crystal  symmetry  functional  result
tetragonal TiZr₄SiSb₂  I4/mcm, No. 140  r²SCAN  Sb 5s electron count per atom (filled states) 1.5; DOS-weighted average of E − EF over occupied Sb 5s states -10.42 eV; Sb 5p electron count per atom (filled states) 3.7; DOS-weighted average of E − EF over occupied Sb 5p states -3.78 eV
tetragonal Ga₂Co₂La  I4/mmm, No. 139  r²SCAN  La 5d electron count per atom (filled states) 2.2; DOS-weighted average of E − EF over occupied La 5d states -2.39 eV; La 4f electron count per atom (filled states) 0.2; DOS-weighted average of E − EF over occupied La 4f states -1.57 eV; Co 3d electron count per atom (filled states) 7.8; DOS-weighted average of E − EF over occupied Co 3d states -1.98 eV
orthorhombic In₆Mg₅Sr  Cmmm, No. 65  r²SCAN  In 5s electron count per atom (filled states) 1.5; DOS-weighted average of E − EF over occupied In 5s states -5.26 eV; In 5p electron count per atom (filled states) 2.7; DOS-weighted average of E − EF over occupied In 5p states -2.61 eV
Sr2Mg12In7  P-3  r²SCAN  In 5s electron count per atom (filled states) 1.7; DOS-weighted average of E − EF over occupied In 5s states -5.63 eV; In 5p electron count per atom (filled states) 3.6; DOS-weighted average of E − EF over occupied In 5p states -1.85 eV
CsBaHgBr5  C2/c  r²SCAN+rVV10  Br 4p electron count per atom (filled states) 5.7; band center ε_4p − E_VBM of occupied Br states -0.83 eV
rhombohedral IrNi₂Ba  R3m, No. 160  r²SCAN  Ba 5p electron count per atom (filled states) 6.0; DOS-weighted average of E − EF over occupied Ba 5p states -13.68 eV; Ni 3d electron count per atom (filled states) 8.9; DOS-weighted average of E − EF over occupied Ni 3d states -1.90 eV; Ir 5d electron count per atom (filled states) 8.3; DOS-weighted average of E − EF over occupied Ir 5d states -3.01 eV
hexagonal Zn₃RuSc₂  P6₃/mmc, No. 194  r²SCAN  Sc 3d electron count per atom (filled states) 2.0; DOS-weighted average of E − EF over occupied Sc 3d states -1.77 eV; Ru 4d electron count per atom (filled states) 7.8; DOS-weighted average of E − EF over occupied Ru 4d states -2.01 eV; Zn 3d electron count per atom (filled states) 9.9; DOS-weighted average of E − EF over occupied Zn 3d states -7.36 eV
monoclinic CrSr₅N₅  C2/m, No. 12  r²SCAN  Cr 3d electron count per atom (filled states) 4.2; band center ε_3d − E_VBM of occupied Cr states -4.26 eV; N 2p electron count per atom (filled states) 4.5; band center ε_2p − E_VBM of occupied N states -2.58 eV
Ti7VN8  Fm-3m  r²SCAN  Ti 3d electron count per atom (filled states) 2.4; DOS-weighted average of E − EF over occupied Ti 3d states -4.18 eV; V 3d electron count per atom (filled states) 3.5; DOS-weighted average of E − EF over occupied V 3d states -2.88 eV; N 2p electron count per atom (filled states) 4.2; DOS-weighted average of E − EF over occupied N 2p states -5.54 eV
monoclinic Ti₂MnS₆  C2/m, No. 12  r²SCAN+rVV10  Mn 3d electron count per atom (filled states) 5.3; band center ε_3d − E_VBM of occupied Mn states -3.75 eV; Ti 3d electron count per atom (filled states) 2.6; S 3p electron count per atom (filled states) 4.5; band center ε_3p − E_VBM of occupied S states -3.13 eV
CeAgSn  P63mc  r²SCAN  Ce 5d electron count per atom (filled states) 2.1; DOS-weighted average of E − EF over occupied Ce 5d states -2.31 eV; Ce 4f electron count per atom (filled states) 1.2; DOS-weighted average of E − EF over occupied Ce 4f states -0.60 eV; Ag 4d electron count per atom (filled states) 9.7; DOS-weighted average of E − EF over occupied Ag 4d states -5.20 eV
tetragonal Au₃Sm₁₀As₈O₁₀  I4/m, No. 87  r²SCAN  As 4p electron count per atom (filled states) 3.6; DOS-weighted average of E − EF over occupied As 4p states -3.22 eV; O 2p electron count per atom (filled states) 4.8; DOS-weighted average of E − EF over occupied O 2p states -4.76 eV